1. CsLiCdTe₂ [I4̄m2]: WC calculated energy band gap 1.45 eV
2. ZrTe [P4/nmm]: PET-OMAD-S+D3(BJ) (machine-learned potential) (remark: without LO-TO splitting) highest-frequency Γ mode without LO–TO splitting 201 cm^-1
3. Nb4VCr [Amm2]: PBEsol density of states N(E) averaged over approximately EF ± 0.4 eV 1.317 states/eV per atom, Hill shear modulus 32.87 GPa, Hill-averaged Young's modulus 93.27 GPa, maximum zone-centre phonon frequency ω_max of the modelled cell 254.8 cm^-1, ΔE_mix vs. Cmmm V₅Cr and Cmmm Nb₅Cr 26.29 meV atom⁻¹, Poisson's ratio (Voigt–Reuss–Hill average) 0.419
4. ZnSc₂In [Pmmm]: HSE12s bulk modulus B0 75 GPa
5. Mg3Pt2ZnSi2 [P3m1]: r2SCAN density 7.440 g/cm^3, mean NN distance 2.601 Å, unit cell dimension a 4.240 Å, c lattice constant 8.381 Å, mean bond length between the Pt site and its 3 nearest neighbours 2.449 Å
6. α-NaN₃: PBEsol static dielectric constant 5.0 [experimental value: NaN3 (R-3m): static permittivity 6.4]
7. Sc3Ir2Ga [P4/mmm]: r2SCAN density 9.465 g/cm^3, mean NN distance 2.796 Å, unit cell dimension a 3.228 Å, c lattice constant 9.915 Å, mean bond length between the Ga site and its 14 nearest neighbours 3.038 Å
8. LiZnSO4F [C2/c]: BEEF-vdW enthalpy of formation -1.84 eV/atom
9. CsKNaH2F [I4mm]: r²SCAN+D3(BJ) volume per atom 22.0 Å^3/atom
10. WNi3 [I4/mmm]: EAM (force field) (remark: without LO-TO splitting) highest-frequency Γ mode without LO–TO splitting 299 cm^-1
11. RaZrO3 [Pm-3m]: PBEsol calculated energy band gap 3.18 eV
12. RbKNa₂SeS [Imm2]: r²SCAN+SOC calculated energy band gap 2.71 eV
13. Sc₄Se₃SCl₄ [Fmm2], under biaxial strain of +2% in the (001) plane, other dimensions fixed: SevenNet-l3i5+D3(BJ) (machine-learned potential) (remark: without LO-TO splitting) highest-frequency Γ mode without LO–TO splitting 306 cm^-1
14. CsScS₂ [P6₃/mmc], at 1.5 GPa: PET-MAD-S 1.6 (machine-learned potential) volume per atom 25.2 Å^3/atom
15. PbSnO₃ [R3m]: r2SCAN (remark: doubtful: two programs disagree under PBEsol) static dielectric constant 51.6 [experimental value: PbSnO3 (phase not stated): static permittivity 12 (ceramic, 293 K, at 1 MHz, high dielectric loss)]
16. La₄Se₃S₃ [Pmc2₁]: HSE06 density 5.542 g/cm^3, mean NN distance 2.941 Å, unit cell dimension a 4.209 Å, unit-cell edge length b 16.36 Å, c lattice constant 7.735 Å, average distance from S to its 5 nearest neighbors 3.025 Å